First-principles data

| crystal | space group | system | functional | remark | formation energy [eV] |
|---|---|---|---|---|---|
| GaRhZr4 | I422 | neutral vacancy on the rhodium sublattice (V_Rh), 24-atom cell, from the pure elements | r2SCAN+D3(BJ) | - | 2.72 |
| GaSc2YN4 | Pm | neutral yttrium antisite on the gallium site (Y_Ga), 32-atom cell, from the pure elements | LAK | doubtful: it includes the strain energy of another functional's geometry | -2.24 |
| Al2LaBaO6 | Fm-3m | neutral vacancy on the lanthanum sublattice (V_La), 40-atom cell, from the pure elements | r2SCAN | - | 13.62 |
| Sn2Cs2O3 | R-3m | neutral vacancy on the oxygen sublattice (V_O), 28-atom cell, from the pure elements | rVV10 | doubtful: it includes the strain energy of another functional's geometry | 4.02 |
| platinum sesquisulfide (Pt2S3) | R-3m | neutral vacancy on the sulfur sublattice (V_S) (site 2 of 3), 30-atom cell, S-rich | MS1 | doubtful: it includes the strain energy of another functional's geometry | 1.88 |
| ZnBa3O4 | R-3c | neutral barium antisite on the zinc site (Ba_Zn), 32-atom cell, from the pure elements | PBEsol | - | -0.04 |
| ordered W1.5Mo0.5C | P2/m | neutral hydrogen interstitial defect (H_i), 36-atom cell, from the pure elements | LDA | doubtful: it includes the strain energy of another functional's geometry | -0.09 |
| CoNi3Cu4 | P-4m2 | neutral Ni vacancy (next to 2 Co, 8 Cu and 2 Ni), 32-atom cell, from the pure elements | SevenNet-0 (machine-learned potential) | - | 0.93 |
| Sc3N2 | P-3m1 | neutral N vacancy, 35-atom cell, Sc-rich | HSE06 | doubtful: it includes the strain energy of another functional's geometry | 0.63 |
| AlIn5AsSb5 | Cm | neutral vacancy on the antimony sublattice (V_Sb) (site 3 of 5), 36-atom cell, from the pure elements | PBEsol | doubtful | 2.62 |
| In4RuY5 | P4/mmm | neutral vacancy on the ruthenium sublattice (V_Ru), 40-atom cell, from the pure elements | MACE-MPA-0 (machine-learned potential) | - | 0.88 |
| ZnNi2Sc | P4/mmm | neutral vacancy on the scandium sublattice (V_Sc), 32-atom cell, from the pure elements | MACE-MPA-0 (machine-learned potential) | - | 3.08 |
| PtScRa2O6 | Fm-3m | neutral vacancy on the oxygen sublattice (V_O), 40-atom cell, from the pure elements | PBEsol | - | 2.60 |
| Ga6PSb5 | Pm | neutral vacancy on the antimony sublattice (V_Sb) (site 1 of 5), 24-atom cell, from the pure elements | PET-OMat-S (machine-learned potential) | - | 2.34 |
| ordered Ga0.5Al0.5P | C2 | neutral vacancy on the aluminum sublattice (V_Al) (site 1 of 4), 32-atom cell, from the pure elements | r2SCAN | - | 5.29 |
| ScY2Mg | P4mm | neutral vacancy on the yttrium sublattice (V_Y) (next to 4 Sc and 8 Y), 32-atom cell, from the pure elements | r2SCAN+SOC | doubtful: it includes the strain energy of another functional's geometry | 2.30 |
| In2Cu2NiRhZr2 | P-4m2 | neutral nickel antisite on the copper site (Ni_Cu) (site 1 of 2), 32-atom cell, from the pure elements | AM05 | doubtful: it includes the strain energy of another functional's geometry | -0.35 |
| La5In3 | C2/c | neutral In vacancy (next to 2 In and 8 La), 32-atom cell, La-rich | optPBE-vdW | doubtful: it includes the strain energy of another functional's geometry | 0.87 |
| chalcopyrite-type silver iron disulfide | - | neutral vacancy on the sulfur sublattice (V_S), 40-atom cell, from the pure elements | r2SCAN+rVV10 | doubtful: it includes the strain energy of another functional's geometry | 3.09 |
| Al12CoFe | Amm2 | neutral vacancy on the aluminum sublattice (V_Al) (next to 9 Al and 2 Co), 28-atom cell, from the pure elements | PBEsol | - | 0.74 |
| Co4PdNi | P-6m2 | neutral Co vacancy (next to 9 Co and 3 Pd), 54-atom cell, from the pure elements | PET-OMat-S (machine-learned potential) | - | 1.54 |
| TiAgAl2 | I-4m2 | neutral Al vacancy (site 2 of 2), 36-atom cell, from the pure elements | PET-MAD-S 1.6 (machine-learned potential) | - | 1.88 |
| ordered Ga0.6Al0.4P0.4Sb0.6 | R3m | neutral antimony antisite on the gallium site (Sb_Ga) (next to 1 P and 3 Sb), 30-atom cell, from the pure elements | HSE06 | doubtful: it includes the strain energy of another functional's geometry | 2.51 |
| In5N2PAs2 | Cm | neutral vacancy on the arsenic sublattice (V_As) (site 2 of 2), 30-atom cell, from the pure elements | PBEsol | - | 0.94 |
| Mg2HfSnO6 | R3 | neutral Hf-on-Sn antisite, 40-atom cell, from the pure elements | PBEsol | - | -5.30 |
| ordered Cd0.125Zn0.875S0.875Se0.125 | P3m1 | neutral vacancy on the sulfur sublattice (V_S) (site 4 of 7), 48-atom cell, from the pure elements | HSE06 | - | 4.14 |
| Ga4In2N5As | P3 | neutral vacancy on the indium sublattice (V_In) (4-fold site), 36-atom cell, from the pure elements | HSE06 | doubtful: it includes the strain energy of another functional's geometry | 6.33 |
| ordered Ga0.75Al0.25Sb | Pm | neutral vacancy on the antimony sublattice (V_Sb) (site 4 of 4), 32-atom cell, from the pure elements | r2SCAN | - | 3.62 |
| Al2CO | P-4m2 | neutral O vacancy, 32-atom cell, from the pure elements | r2SCAN | - | 6.59 |
| BiSr4Br5 | C2/m | neutral hydrogen interstitial defect (H_i), 30-atom cell, from the pure elements | HSE06 | doubtful: it includes the strain energy of another functional's geometry | 1.24 |
| Hf2TiC2N | P3m1 | neutral carbon antisite on the nitrogen site (C_N), 24-atom cell, from the pure elements | PET-MAD-S 1.6 (machine-learned potential) | - | 1.86 |
| ordered CaMg1.5Zn0.5 | R-3m | neutral vacancy on the magnesium sublattice (V_Mg), 24-atom cell, from the pure elements | HSE06 | doubtful: it includes the strain energy of another functional's geometry | 0.89 |